First-principles data

The (010) surface of Ca2 Ge1 Ni2 in C2/c (11.0 Å thick film) was studied in HSE (remark: doubtful: it includes the strain energy of another functional's geometry), where its surface energy equals 1.03 J/m².
MnFeGa in I4mm was studied in HSE, where its computed E_gap equals 0.00 eV.
A neutral Al antisite on the Nb site in Al3 Cu3 Nb1 Ta1 in P4mm (32-atom supercell, referenced to the pure elements) was studied in rev-vdW-DF2 (remark: doubtful: it includes the strain energy of another functional's geometry), where its defect formation energy equals -0.55 eV.
Al2 Ge1 Se1 in I-42d was studied in GGA-PBEsol (remark: without LO-TO splitting), where its ω_max(Γ) equals 387 1/cm.
The (010) surface of Hf1 O4 V1 in P2/c (5.1 Å thick film) was studied in LDA+SOC, where its work function equals 5.13 eV.
Within HSE, WPt4Cu3 in I4/mmm is found to have a computed E_gap of 0.00 eV.
The (010) surface of Mo1 Si1 Ta1 in Ima2 (6.0 Å thick film) was studied in HISS, where its work function equals 3.92 eV.
Bi4 Pd1 Rh1 in P4/mmm was studied in r2SCAN-L, where its average volume per atom equals 26.1 Å^3/atom.
Within GGA-PBEsol, Mn1 Re1 Ta2 in Pmma is found to have a transverse sound velocity vt of the polycrystalline aggregate of 2.835 km/s and a Debye temperature ΘD from the average sound velocity of 382.1 K.
Within WC, Cu1 Nd1 Si1 in P63/mmc is found to have a computed E_gap of 0.00 eV.
The (110) surface of Rh4Co in I4/m (8.3 Å film) was studied in r2SCAN+rVV10, where its N(E) within ~0.2 eV of EF equals 1.386 states/eV per atom, its spin polarisation in the vicinity of the Fermi level equals -12.16 % and its maximum atom-resolved spin moment equals 2.298 Bohr magnetons.
Within r²SCAN, the (100) surface of Ir1 Rh2 Zn1 in I-4m2 (3.8 Å thick film) is found to have a ⟨dNN⟩ of 2.529 Å, a slab thickness d between the centres of the outermost atoms of 2.496 Å and a minimum nearest-neighbour distance of 2.460 Å.
Within r²SCAN, a neutral Co vacancy in Co4InSe8 in F-43m (26-atom cell) is found to have an avg. 1NN radial relaxation around the defect (+ outward, − inward) of 0.143 Å and a maximum displacement of a host atom from its unrelaxed position of 0.293 Å.
Within vdW-DF, an atomically thin sheet of Cl1 Cr1 S1 in Pmmn (layer number N = 1) is found to have a maximum atom-resolved spin moment of 3.093 Bohr magnetons.
As2 Ca1 Pd1 in Cmcm was studied in GGA-PBEsol, where its formation energy from the elements equals -0.75 eV atom⁻¹.
Within HSE, a neutral Se monovacancy (site 3 of 4) in Pt1 S2 Se4 Sn2 in P3m1 (63 atoms/cell) is found to have a computed maximum gap around the Fermi energy of 0.490 eV and a computed occupied-unoccupied gap of 0.490 eV.
An As substitutional on Se (site 1 of 3) in Rb2 S1 Sb2 Se3 in P1 (substituted fraction x = 1/12) was studied in LDA (remark: doubtful: it includes the strain energy of another functional's geometry), where its energy of substitution equals 1.81 eV.
The (100) surface of Al3 Cu8 in C2/m (11.9 Å thick film) was studied in LDA (remark: doubtful: it includes the strain energy of another functional's geometry), where its surface energy equals 2.08 J/m².
Pb substituting for In in In2Ga2AlAs5 in I-4m2 (1 in 6) was studied in PBEsol+D3 (remark: doubtful: it includes the strain energy of another functional's geometry), where its energy of substitution equals 1.34 eV.
The (100) surface of Fe2PdNi in I4/mmm (9.0 Å film) was studied in GGA-PBEsol, where its N(E) within ~0.2 eV of EF equals 0.832 states/eV per atom, its spin polarisation in the vicinity of the Fermi level equals -63.49 % and its maximum atom-resolved spin moment equals 3.039 Bohr magnetons.
The (100) surface of NbW4Mo in C2/m (3.9 Å film) was studied in r²SCAN, where its work function equals 4.32 eV.
The (010) surface of In4NP2As in Cm (4.0 Å film) was studied in r²SCAN, where its ⟨dNN⟩ equals 2.294 Å, its slab thickness d between the centres of the outermost atoms equals 3.188 Å and its minimum nearest-neighbour distance equals 2.063 Å.
Al2 Ba3 Sn6 Sr1 Zn8 in Fmm2 was studied in LDA (remark: doubtful), where its N(E) within ~0.4 eV of EF equals 0.265 states/eV per atom.
Within WC, Ga2Al2PSb2As in Pmm2 is found to have a formation energy from the elements of -0.24 eV atom⁻¹.
Within rMS-RPBEl, the (11-20) surface of Ag1 Ga1 Te2 in R3m (6.7 Å thick film) is found to have an EA of 4.44 eV.
Ag1 Pd1 Sc2 in Fm-3m was studied in PET-OMAD-S (machine-learned potential), where its VRH shear modulus G equals 34.79 GPa, its E_Hill equals 93.62 GPa, its C11 equals 130.3 GPa, its C12 equals 86.45 GPa, its C44 equals 47.43 GPa and its νH equals 0.346.
The (110) surface of Ta5Cu in C2/m (9.6 Å film) was studied in HSE, where its N(E) within ~0.2 eV of EF equals 0.672 states/eV per atom.
The (100) surface of Al1 Cu2 In1 Te4 in I-4 (6.1 Å thick film) was studied in HSE, where its IP equals 5.30 eV.
Ga1 Ge1 Mn1 in P4/nmm was studied in GGA-PBEsol, where its N(E) within ~0.4 eV of EF equals 0.597 states/eV per atom, its spin polarisation in the vicinity of the Fermi level equals -38.49 % and its maximum atom-resolved spin moment equals 1.781 Bohr magnetons. When Ga1 Ge1 Mn1 (P4/nmm) is measured, the ordered moment is 1.66 μB (Cu2Sb type, for Mn, M(I) site).
A Sn substitutional on Mo in Mo1 P1 in P3m1 (substituted fraction x = 1/18) was studied in HSE, where its N(E) within ~0.4 eV of EF equals 0.327 states/eV per atom.
Cu1 Pt1 Zr4 in P4/mmm was studied in EAM (force field) (remark: without LO-TO splitting), where its ω_max(Γ) equals 204 1/cm.
Within HSE, a S substitutional on Cl (12-fold site) in Ba2 Cl6 Sr1 in P-62m (substituted fraction x = 1/36) is found to have a unit cell dimension a of 8.058 Å, a unit cell dimension c of 4.509 Å, a mean distance between the dopant and its 12 nearest neighbours of 3.410 Å and an atomic volume change ΔΩ/Ω0 of 0.236 %.